Calculations on CaYInBr6 in P-31c with r2SCAN+rVV10 yield an energy spacing of the two uppermost valence bands of 0.41 eV.
Calculations on La2OTe2 in Ibam with r2SCAN+rVV10 yield an energy spacing of the two uppermost valence bands of 0.08 eV.
Calculations on H2Te2O3F4 in Fdd2 with r2SCAN+rVV10 yield an energy spacing of the two uppermost valence bands of 0.00 eV.
With DFT-r2SCAN, we obtain for AgCuAs2O6 in C2/c an energy spacing of the two uppermost valence bands of 0.00 eV.